baddeleyite-type HfO₂, La dopant on a Hf site complexed with a Ta dopant on a Hf site, defect charge +1, electron spin 1/2, point symmetry ~C1 by DD-PBE0 on HSE06 geometries -> total hafnium spin population -0.03 electrons, total lanthanum spin population 0.02 electrons, total oxygen spin population 1.00 electrons, total tantalum spin population 0.00 electrons